{"compound": "ScPdPtAg", "space_group": "Pmmm", "method": "r²SCAN", "Bader volume averaged over Sc sites [Å³]": 9.9, "Bader volume averaged over Pd sites [Å³]": 17.8, "Bader volume averaged over Pt sites [Å³]": 21.1, "Bader volume averaged over Ag sites [Å³]": 16.4}